interstitial O near the interface of Hf0.5Zr0.5O2/SiO2 on Si(001), 1.5 Å into the amorphous SiO2 from interface 2, the first interface of SiO2 with Hf0.5Zr0.5O2, bonded to 1 O + 1 Si at charge 0, bonded to 2 Si at charge -2 / DFT-HSE06 (remark: one site in one model; one charge is only metastable; the defect moves or rebonds away from this site; not converged with the cell's size; its depth differs with its charge; this method missed its lab check; includes rebonding) / ΔQ (-1/-2) 16.6 amu^½ Å
4H-SiC, defect pair of magnesium incorporated on the silicon sublattice and a carbon-on-silicon antisite defect, both on k sites of Si, spin moment 1 μB in charge state -1 and 0 μB in charge state -2 / DD-r2SCAN / ΔQ (-1/-2) 0.79 amu^½ Å / ΔR_max between charge states -1 and -2 0.08 Å
diamond cubic Si (Fd-3m), C on Si's site next to interstitial Na, net spin 1 μB at charge 0 and 0 μB at charge -1 / DFT-r2SCAN (remark: one charge is never the lowest (negative U); the pair isn't bound at some charges) / ΔQ (0/-1) 3.08 amu^½ Å / ΔR_max between charge states 0 and -1 0.46 Å
monoclinic HfO2, defect pair of the oxygen vacancy and carbon incorporated on the oxygen sublattice, on O bonded to 4 Hf at 2.20 Å on average and O bonded to 4 Hf at 2.20 Å on average, magnetization 1 μB per cell at charge -1 and 0 μB per cell at charge -2, not the lowest-energy form at charge -1 / DFT-r2SCAN / ΔQ (-1/-2) 2.69 amu^½ Å / ΔR_max between charge states -1 and -2 0.10 Å
β-Si3N4 (P63/m), B on Si's site next to C on Si's site, net spin 2 μB at charge +1 and 1 μB at charge 0, in a metastable form at charge 0 / HISS / ΔQ (+1/0) 1.45 amu^½ Å / ΔR_max between charge states +1 and 0 0.19 Å
β-Ga2O3 (C2/m), Co on Ga's site, on the Ga site with 6 O neighbours at a mean 2.00 Å, net spin 2 μB at charge 0 and 3 μB at charge -1, in a metastable form at charge 0 / DD-r2SCAN (remark: a lower electronic state was found) / ΔQ (0/-1) 1.86 amu^½ Å / ΔR_max between charge states 0 and -1 0.17 Å
monoclinic ZrO2 (P21/c), Ir on Zr's site, net spin 3 μB at charge +2 and 2 μB at charge +1 / DFT-r2SCAN (remark: the spin is unsure) / ΔQ (+2/+1) 1.50 amu^½ Å / ΔR_max between charge states +2 and +1 0.14 Å
monoclinic InGaZnO4 (No. 10), defect pair of lithium incorporated on the zinc sublattice and fluorine incorporated on the oxygen sublattice, ordered cation arrangement, at the O site with 3 In and 1 Zn nearest neighbours, mean distance 2.12 Å, net magnetization 1 μB in charge state +1 and 0 μB in charge state 0, metastable structure in charge state +1 / HISS / ΔQ (+1/0) 2.97 amu^½ Å / ΔR_max between charge states +1 and 0 0.16 Å